rev-vdW-DF2 predicts that the band of the O-H stretch of OH bonded to two Al (the lower in wavenumber of 2 such; one mode per cell) at the reacting site before the step O-H* + SiMe3(NMe2) → O-SiMe3* + HNMe2 on hydroxyl-covered (0001) face of alpha-Al2O3 with 15.3 bridged OH groups/nm² (A_cell = 1.4 nm²) (remark: such values missed their lab check in r2SCAN+rVV10) has a harmonic frequency ω of 3672 cm-1.
r²SCAN+rVV10 predicts that the reaction [C4H12NSi]* + Mo(cht)(CO)3 → [C4H12NSi]Mo(cht)(CO)2* + CO (Mo(cht)(CO)3 = tricarbonyl(cycloheptatriene)molybdenum) at a full inhibitor layer of bis(dimethylamino)dimethylsilane (bound by SiMe2(NMe2)2 + H* → SiC4H12N* + C2H7N; 2.1 per nm²) on OH-terminated amorphous SiO2 (4.1 OH nm⁻²) (slab cell with a surface area of 1.45 nm²) (remark: not checked against measurements; one patch of a glass that a learned potential made; the reference layer relaxed to a lower form; the slab has a lower form) has a ΔE, separated reactants → adsorbed products of 0.61 eV and a reaction energy from the separated reactants to the separated products of 0.72 eV.